Computed values

Calculations on a complex of a N-for-O substitution and an Al-for-Ge substitution in α-quartz germanium dioxide (charge 0, spin 1, about C1 symmetry, nucleus: Ge with 3 O at 1.73 Å and 1 N at 1.88 Å, 1.88 Å from the atom with the most spin) with HSE06 (remark: the isotropic part lacks core polarization) yield a ⁷³Ge Fermi contact hyperfine interaction of 14.2 MHz and an anisotropic ⁷³Ge hyperfine coupling constant b (A∥ = a + 2b) of 0.50 MHz. Calculations on an O atom (bonded to 3 In; 3.17 Å from the defect) at an O vacancy holding one H (charge +1; as H on metal; the missing O was bonded to 3 In and 1 Ga; nearest metals In at 2.1 Å, In at 2.3 Å, In at 2.3 Å, Ga at 2.4 Å and Ga at 3.7 Å) in amorphous In-Ga-Zn-O (In:Ga:Zn = 3:2:1) with r2SCAN (remark: not checked against measurements; a learned potential made the glass; without the cell's charged background, about 0.2 eV higher per unit of positive charge; with the core hole its sign may differ) yield an initial-state contribution to the O 1s binding energy shift from the average over O atoms in the defect-free film of -1.15 eV and an initial-state O 1s core-level binding energy shift relative to the same atom in the defect-free structure of 0.01 eV. With TASK on r2SCAN geometries, we obtain for MgZnO2 in space group Pmc2₁ doped to 1.3×10²¹ cm⁻³ with In on the Mg sublattice (6.25% of sites) (ordered-alloy model without spin-orbit coupling, periodic arrangement of neutral dopant atoms, undoped bulk r2SCAN cell dimensions) (remark: the same calculation in HSE06 missed its lab check) an optical mass for E ∥ a in the rigid-band model of the undoped crystal at matched electron density of 0.502 m0, a b-axis optical effective mass of the pure host with the Fermi level rigidly shifted to give the same electron density of 0.531 m0 and a c-axis optical effective mass of the undoped host at the same electron density in the rigid-band approximation of 0.513 m0. Calculations on an isolated Zn adatom on clean wurtzite ZnO(10-10) with PBEsol (remark: the same calculation in r2SCAN+rVV10 missed its lab check on metal adatoms) yield an E_ads (vs. isolated atom, negative = bound) of -0.906 eV.